When the reaction W(CO)6 → W(CO)5* + CO* (dissociative adsorption) on Au(111) clean surface (1.16 nm² cell) is calculated with transition-state theory on rev-vdW-DF2//r2SCAN+rVV10 (remark: r2SCAN+rVV10 missed its lab check on barriers; a barrierless path may exist), the log10 of the rate coefficient in s⁻¹ for crossing the barrier out of the adsorbed state at 300 °C is 4.9 and the log10 of the rate coefficient in s⁻¹ for crossing the barrier out of the adsorbed state at 400 °C is 5.9.

When scission of surface-bound Al(CH3)3F into surface-bound Al(CH3)2F and CH3 on the Al/Ru termination of RuAl(110) is calculated with optB88-vdW//rev-vdW-DF2 (remark: this method puts whole depositions too far uphill; a bond is so stretched that an adsorbate may be little more than its pieces), the energy change of the surface reaction, each species adsorbed on its own is -0.97 eV.

We ran r2SCAN-D4//ωB97X-D3(BJ) on the gas-phase dissociative electron attachment e⁻ + Pt(CO)3(PMe3) → Pt(CO)3⁻ + PMe3 (remark: not checked against measurements) and found that its thermodynamic threshold (T = 0 K) is -0.26 eV.

We ran r2SCAN+rVV10//rev-vdW-DF2 on *SiCl2I → *SiClI + *Cl on Mo5Si3(110) (Si-terminated) (remark: not checked against measurements) and found that its energy change of the surface reaction, each species adsorbed on its own is -1.08 eV.